Crystal; Space group; System; Method; Nearest-neighbor Cu–Ga distance (3 Ga atoms) [Å]; Nearest-neighbor Cu–Sb distance (3 Sb atoms) [Å]
zinc-blende GaSb; F-43m; interstitial Cu, charge +1; DFT (PBEsol); 2.58; 2.64